Computed values

Task: estimate the ωB97M-V//r2SCAN+rVV10 result for the reaction OH* + Hacac → acac* + H2O (Hacac = acetylacetone (enol)) on OH-terminated amorphous SiO$_{2}$ (4.1 OH nm⁻²) (in-plane cell area 1.45 nm²) (remark: r2SCAN+rVV10 missed its lab check on barriers; a higher saddle may lie on the way; one patch of a glass that a learned potential made; the slab has a lower form).
Answer: energy barrier with respect to the adsorbed state 1.43 eV and transition-state energy relative to the separated reactants 0.28 eV

Task: estimate the r2SCAN+rVV10 result for the reaction Ge-H* + SiH3Me → Ge-SiH2Me* + H2 (SiH3Me = methylsilane) on hydrogen-passivated Si$_{0.5}$Ge$_{0.5}$(100)-(2×1) surface with a single H on every dimer atom (in-plane cell area 1.22 nm²) (remark: this method missed its lab check on barriers; one random arrangement of the alloy).
Answer: energy barrier with respect to the adsorbed state 1.98 eV and transition-state energy relative to the separated reactants 1.73 eV

Task: estimate the HSE06-D3(BJ)//r2SCAN+rVV10 result for the reaction Si-H* + SiMe3(NMe2) → Si-SiMe3* + HNMe2 (SiMe3(NMe2) = (dimethylamino)trimethylsilane) on Si(100)-(2×1), with one NH2 and one H on each dimer, and every NH2 on the same side of the row (1.18 nm² cell) (remark: r2SCAN+rVV10 missed its lab check on barriers; a higher saddle may lie on the way; the saddle covers only part of the step).
Answer: energy barrier with respect to the adsorbed state 1.24 eV and transition-state energy relative to the separated reactants 0.63 eV

Task: estimate the HSE06-D3(BJ)//r2SCAN+rVV10 with a ωB97M-V cluster correction result for the etch step (*N)2(*NH)SiH + H2O(g) → (*N)2SiH(OH)···*NH2 (H2O adding across the Si-N back bond (to *NH)) on (0001)-oriented β-Si$_{3}$N$_{4}$ covered by NH$_{2}$ and NH species at respective areal densities of 6.0 and 6.0 per nm² (A$_{cell}$ = 1.50 nm²) (remark: r2SCAN+rVV10 missed its lab check on barriers).
Answer: reaction barrier measured from the adsorbed initial state 1.70 eV, transition-state energy relative to the separated reactants 1.29 eV and back-reaction barrier 0.78 eV

Task: estimate the r2SCAN+rVV10 result for the reaction Ru(dmbd)(CO)2* + H2 → RuH(CO)2(dmbd·H)* (and then RuC8H12O2 leaves to the gas) on amorphous HfO$_{2}$ slab with a coverage of 6.7 OH nm⁻², holding the Ru(dmbd)(CO)$_{2}$ fragment left when Ru(dmbd)(CO)$_{3}$ loses CO (in-plane cell area 1.19 nm²) (remark: not checked against measurements; one patch of a glass that a learned potential made; the precursor's own reaction is doubtful; the saddle may be that of another motion).
Answer: energy barrier with respect to the adsorbed state 0.96 eV and transition-state energy relative to the separated reactants 0.88 eV